DFT results

Formula & Case & Method & Remark & Result \\
\hline
O vacancy close to the o-Hf$_{0.5}$Zr$_{0.5}$O$_2$(100)/a-SiO$_2$ heterointerface & 0.3 Å into the orthorhombic Hf0.5Zr0.5O2 from interface 1, at a site bonded to 1 Hf + 1 Si + 1 Zr & HSE06 & one site in one model; this method missed its lab check & CTL (+2/0) relative to the o-Hf$_{0.5}$Zr$_{0.5}$O$_2$ VBM 3.86 eV; transition level below conduction band of orthorhombic Hf0.5Zr0.5O2 (+2/0) 1.71 eV; trap energy E$_T$ − E$_V$ for the +2/0 transition, with respect to the a-SiO$_2$ valence band 4.43 eV; E$_C$ − E$_t$ (+2/0, a-SiO$_2$) 3.05 eV; CTL (0/-1) relative to the o-Hf$_{0.5}$Zr$_{0.5}$O$_2$ VBM 5.02 eV; transition level below conduction band of orthorhombic Hf0.5Zr0.5O2 (0/-1) 0.54 eV \\
α-AlF$_3$(01$\bar{1}$2) carrying one AlF$_3$ adspecies & reaction Al(hfac)2* + F* + Hhfac(g) → Al(hfac)3* + HF(g) at the added Al atom (originally bonded to 5 F), 1.92 nm^2 surface supercell & ωB97M-V//r2SCAN+rVV10 & not checked against measurements; a state may be metastable; crowded by its periodic images & reaction energy of the ligand's uptake -0.09 eV \\
chlorine at the Σ9 (221)[1$\bar{1}$0] symmetric tilt grain boundary in fcc iridium & one impurity atom per 0.89 nm² & RPBE & only its sign in r2SCAN was checked against measurements & effect of solute on work of separation, per solute atom, Rice-Wang (positive = cohesion-enhancing, negative = embrittling), without solute rearrangement to other surface sites -3.87 eV \\
amorphous In-Ga-Zn-O (In:Ga:Zn = 3:1:2) & O atom (bonded to 1 In, 1 Ga and 1 Zn; 3.82 Å from the defect) at an O vacancy (charge +2; the missing O was bonded to 3 In and 1 Ga; nearest metals Ga at 2.2 Å, In at 2.3 Å, In at 2.4 Å, In at 2.5 Å and Zn at 3.2 Å) & r2SCAN & not checked against measurements; a learned potential made the glass; without the cell's charged background, about 0.2 eV higher per unit of positive charge; with the core hole its sign may differ & O 1s binding energy shift in the initial-state approximation, relative to the O mean in the pristine film 0.27 eV; initial-state O 1s core-level shift (CLS) from the same atom's binding energy in the pristine structure 0.06 eV \\
beta-N$_4$Si$_3$ & pair made of phosphorus on the silicon site and a hydrogen interstitial defect, charge -1, spin 1/2, about C1 symmetry, nucleus: P with 2 N at 1.74 to 1.76 Å, part of the defect and with the most spin & DD-PBE0 on HSE06 geometries & this charge is never the stable one & site spin magnetisation (Voronoi-cell integration) 0.596 electrons \\
gas-phase reaction W(NtBu)2(NEtMe)2 → W(NtBu)2(NEtMe) + NEtMe & - & a collision-limit estimate on ωB97M-V//PBE0-D3(BJ) & not checked against measurements & upper bound on log10(k∞/s⁻¹) at 200 °C -17.2; upper bound on log10(k∞/s⁻¹) at 300 °C -10.5; upper bound on log10(k∞/s⁻¹) at 400 °C -5.8 \\
wurtzite-type ZnO containing Sn at 4.17% of cation sites and charge-balancing cation vacancies at 4.17% of cation sites & fully relaxed, single Zn$_{44}$Sn$_2$O$_{48}$ SQS, single domain & r2SCAN+rVV10 & not checked against measurements & stress-form piezoelectric constant (e33) 1.79 C m⁻²; stress-form piezoelectric constant (e31) -0.51 C m⁻²; stress-form piezoelectric constant (e15) -0.46 C m⁻²; e$_{31}$,f -1.58 C m⁻² \\
breakdown of CCCCC already adsorbed on rhodium (211) into CCCC* and adsorbed C & - & harmonic transition-state theory on r2SCAN+rVV10//rev-vdW-DF2 & the same calculation in rev-vdW-DF2 missed its lab check on barriers; the slab's lower magnetic state isn't used & log10 of the forward rate constant in s⁻¹ at 200 °C 0.8; log10 of the forward rate constant in s⁻¹ at 300 °C 3.0; log10 of the forward rate constant in s⁻¹ at 400 °C 4.6; log10 of the reverse rate constant in s⁻¹ at 300 °C, per site at unit coverages -7.3 \\